Calculated properties

| formula | space group | theory | result | measured |
|---|---|---|---|---|
| Ba7BiW8O32 | P1 | B3LYP | formation enthalpy -2.8 eV/atom | - |
| Sc4O5 | I4/m | r2SCAN | B0 171 GPa | - |
| GeSi2O6 | C2/c | HSE06 | mean atomic volume 15 A^3/atom | - |
| chalcopyrite CuGaSe2 | I-42d | HSE06+D3 | calculated band gap 1.6 eV | band gap 1.68 eV (bulk) |